First-principles data

With PBEsol0, we obtain for In2GaBSb4 in I-42m a computed band gap of 0.93 eV.
With r2SCAN, we obtain for intermetallic CuAl$_{3}$ in No. 194 (same cell size and shape as RhAl$_{3}$) a computed band gap of 0.00 eV.